At the r2SCAN meta-GGA level, interstitial O in a-InGaZnO4 at a reduced density of 5.53 g/cm³ (charge -2, as an oxide ion, with O bonded to Zn at 1.90 Å, Ga at 1.92 Å, Zn at 2.03 Å) (remark: a learned potential made the glass) shows a highest harmonic frequency from a partial Hessian of the defect atoms only of 596 1/cm and a Bader charge on that O atom of -1.29 e.